Calculated properties

Crystal & System & Method & Remark & Result \\
\hline
conversion of an adsorbed C5 ring to adsorbed CCCCC on Ir(211) & ring-C5: a ring of bare carbon atoms & RPBE//rev-vdW-DF2 & - & activation energy from the adsorbed reactant 0.67 eV \\
surface reaction C2H2_ads → CHC_ads + H_ads on single-crystal W(110) & - & r2SCAN+rVV10//rev-vdW-DF2 & the same calculation in rev-vdW-DF2 missed its lab check & activation energy from the adsorbed reactant 1.22 eV; E_a,app (from the gas-phase reactant) -3.80 eV \\
dissociation step *CH3NH2 → *CH3 + *NH2 on the (10-15) facet of Ru & - & RPBE//rev-vdW-DF2 & - & activation energy from the adsorbed reactant 1.86 eV; E_a,app (from the gas-phase reactant) 0.99 eV \\
SiCl3I(a) → SiCl2I(a) + Cl(a) on the Si-terminated (112) face of the tetragonal polymorph of MoSi2 & - & RPBE//rev-vdW-DF2 & the reactant is unbound in this method, so this means little & activation energy from the adsorbed reactant 0.78 eV \\